Simulation summary

low-cristobalite SiO$_2$(101) (single-silanol coverage: 4.9 nm⁻²), band of the Si-O stretch of OH bonded to Si (mixed with the motion of the slab's own bonds; 2 modes per cell) at the reacting site before the step O-HfI3* + H2S → O-HfI2(SH)* + HI (earlier: HfI4 binds at O-H and loses I as HI), 1.6 nm² surface cell / r2SCAN+rVV10 (remark: such values missed their lab check in r2SCAN+rVV10) / harmonic wavenumber of the lowest mode in the band: 958 1/cm / harmonic wave number of the uppermost mode in the band: 987 1/cm / harmonic IR band position for out-of-plane polarization: 959 1/cm / harmonic vibrational wavenumber for polarisation in the surface plane: 976 1/cm